{"compound": "orthorhombic GeSi₄C₅", "space_group": "Imm2, orthorhombic", "method": "GFN1-xTB (tight binding)", "mean electron effective mass [electron masses]": 0.41}
{"compound": "orthorhombic HfZrO₄", "space_group": "Pmmn, orthorhombic", "method": "AM05", "mean electron effective mass [electron masses]": 0.86}
{"compound": "cubic LiLu₄AlSe₈", "space_group": "F4̄3m, cubic", "system": "(110) biaxial strain, ε = -1.2%", "method": "PBE", "mean electron effective mass [electron masses]": 0.27}
{"compound": "trigonal PbCd₂S₂Se", "space_group": "P3m1, trigonal", "method": "PBE", "mean electron effective mass [electron masses]": 0.26}
{"compound": "monoclinic SnMgSiGeN₄", "space_group": "Cm, monoclinic", "system": "(001) biaxial strain, ε = -1%", "method": "LDA", "mean electron effective mass [electron masses]": 0.52}
{"compound": "Pb2ZrTiO6", "space_group": "P4mm", "system": "+2.4% biaxial strain in the (110) plane", "method": "PBEsol", "remark": "doubtful", "mean electron effective mass [electron masses]": 0.73}
{"compound": "willemite-II Si₃N₄", "system": "(001) biaxial strain, ε = +3%", "measured": "Si3N4 (amorphous): electron mass 0.5 m_e (film, approximate value)", "method": "r2SCAN+rVV10", "remark": "doubtful", "mean electron effective mass [electron masses]": 0.53}
{"compound": "monoclinic Ge₄SSeTe₂", "space_group": "Pm, monoclinic", "system": "applied [100]–[010] shear of +2.25%", "method": "PBE", "remark": "doubtful: the gap is so narrow that the bands may be inverted", "mean electron effective mass [electron masses]": 0.31}
{"compound": "tetragonal Pb₂ZrSnO₆", "space_group": "P4mm, tetragonal", "method": "LDA", "mean electron effective mass [electron masses]": 0.32}
{"compound": "TiSnS4", "space_group": "P-3m1", "system": "on the lattice of HfSnS4", "method": "r2SCAN+rVV10", "remark": "doubtful", "mean electron effective mass [electron masses]": 0.93}
{"compound": "monoclinic In₂AlN₃", "space_group": "C2/m, monoclinic", "method": "r²SCAN", "mean electron effective mass [electron masses]": 0.17}
{"compound": "YSc2GaN4", "space_group": "I4/mmm", "method": "PBEsol", "mean electron effective mass [electron masses]": 0.28}